{"compound": "pristine β-Si3N4(0001)", "system": "band of the Si-N stretch of N bonded to Hf and two Si (mixed with the Hf-N stretch of N bonded to Hf and two Si; skeletal bend at Si bonded to four N; one mode per cell) at the reacting site after the step Hf(NEtMe)4 → Hf(NEtMe)3* + NEtMe*, 1.5 nm² cell", "method": "rev-vdW-DF2", "remark": "such values missed their lab check in r2SCAN+rVV10; the product may have lower forms; less sure, as it couples to atoms that were held", "harmonic vibrational frequency [cm⁻¹]": 737}
{"compound": "Si(001)-2×1 with adsorbed H on all spectator sites", "system": "gain peak (mostly the symmetric B-H stretch of BH2 bonded to two Si) in the infrared difference spectrum (after less before, reacting groups only, field normal to the surface, 20 cm-1 line width) of the step B2H6(g) → BH3* + BH3(g) (at the two atoms of one dimer (bare Si and bare Si)), 2.4 nm² cell", "method": "r2SCAN+rVV10", "remark": "the product may have lower forms", "harmonic vibrational frequency [cm⁻¹]": 2513}
{"compound": "monoclinic HfO2", "system": "C_O-Sr_Hf pair, charge +2, at a 3-fold site of O, C1 symmetry, local vibrational mode: the 2nd highest of 3, mainly a stretch of O-C", "method": "r²SCAN", "remark": "its lab check passed, but had no case like this", "harmonic frequency [cm⁻¹]": 1088, "harmonic LVM frequency (defect carbon as ¹³C instead of ¹²C) [cm⁻¹]": 1059, "harmonic wavenumber after ¹⁶O → ¹⁸O isotopic substitution of one oxygen atom 1.35 Å from the defect's carbon [cm⁻¹]": 1072}
{"compound": "α-cristobalite SiO2(101) with 4.9 single silanols per nm²", "system": "band of the Si-O stretch of O bonded to Ga and Si (one mode per cell) at the reacting site after the step O-H* + GaMe3 → O-GaMe2* + CH4, 1.6 nm² cell", "method": "r2SCAN+rVV10", "remark": "such values missed their lab check in r2SCAN+rVV10; the product may have lower forms", "harmonic vibrational frequency [cm⁻¹]": 1026, "harmonic wavenumber ν̃ of the deuterated analogue (D instead of H) [cm⁻¹]": 1026}
{"compound": "corundum (Al2O3)", "system": "C_Al-O_i pair, charge -1, C1 symmetry, local vibrational mode: the 2nd highest of 3, mainly a stretch of O-C", "method": "HSE06 at r2SCAN's lattice", "remark": "its lab check passed, but had no case like this", "harmonic frequency [cm⁻¹]": 1254}
{"compound": "otherwise H-covered Ge(110)", "system": "band of the Ge-H stretch of GeH bonded to three Ge (2 modes per cell) at the reacting site before the step Si2H6(g) → Si2H5* + H* (at two bonded surface atoms (bare Ge and bare Ge)), 1.4 nm² cell", "method": "r2SCAN+rVV10", "intensity-weighted harmonic frequency ΣI_iω_i/ΣI_i [cm⁻¹]": 2033, "0→1 transition wavenumber (Morse oscillator estimate) [cm⁻¹]": 1952, "harmonic wavenumber ν̃ of the deuterated analogue (D instead of H) [cm⁻¹]": 1447}
{"compound": "Si0.5Ge0.5(100), with OH on each dimer's Si and H on its Ge, on alternate sides of the row", "system": "band of the Ge-H stretch of GeH bonded to Ge and two Si (mixed with the Ge-H stretch of GeH bonded to two Ge and Si; 2 modes per cell), 1.2 nm² cell", "method": "GGA-PBEsol", "remark": "one random arrangement of the alloy", "intensity-weighted harmonic frequency ΣI_iω_i/ΣI_i [cm⁻¹]": 1977}